ordered BeSn0.5Si0.5Sb0.5As1.5 [P1, triclinic] by PET-MAD-S 1.6 (machine-learned potential) → atomic volume 21.9 Å3/atom
ordered Sr2.5Ca1.5NiS6 [R32, rhombohedral] by PET-OMat-S (machine-learned potential) → atomic volume 23.2 Å3/atom
WTaSi4 [P4/mmm, tetragonal] by r2SCAN+SOC → atomic volume 13.9 Å3/atom
InGa2P2Sb [Imm2] by r2SCAN meta-GGA → atomic volume 24.7 Å3/atom
Al5As3Se3 [Pmm2, orthorhombic] by DFT (PBEsol) → atomic volume 23.9 Å3/atom
BiMg2SbN4 [Pmn21, orthorhombic] by HSE06 hybrid DFT → atomic volume 14.9 Å3/atom
AuCs5O2Te [P4/mmm, tetragonal] by r2SCAN meta-GGA → atomic volume 39.3 Å3/atom
Al2Zn3Te6 [R3, rhombohedral] by DFT (PBEsol) → atomic volume 29.5 Å3/atom
InAgZr2 [P4/mmm, tetragonal] by r2SCAN meta-GGA → atomic volume 20.8 Å3/atom
MgCdTe2 [Fdd2] by r2SCAN meta-GGA → atomic volume 34.5 Å3/atom
ordered In0.25Al0.75P0.25As0.75 [P3m1, trigonal] by DFT (PBEsol) → atomic volume 23.4 Å3/atom
CdCu2GeS2Te2 [P1, triclinic] by DFT (PBEsol) → atomic volume 23.3 Å3/atom